Calculated properties

Q: What does PBEsol give for CuAl2-type Ta₂Ni (+3% biaxial strain in the (001) plane)?
A: The frequency of the lowest Γ-point optical mode (negative values denote imaginary frequencies) is 67.45 1/cm.

Q: What does PBEsol give for Cd2HgBe2Se5 (R3m) (on the lattice of Cd2HgBe2S5) (remark: without LO-TO splitting)?
A: The highest phonon wavenumber at q = 0 (without LO–TO splitting) is 597 1/cm.

Task: estimate the PBEsol result for Zr₃Ga (Pm3̄m, cubic).
Answer: 300 K electron mean free path 4.954 nm

Q: What does rVV10 give for ordered GeBiTe₀.₅Se₂.₅ (Cm, monoclinic)?
A: The mean atomic volume is 30 Å³ per atom.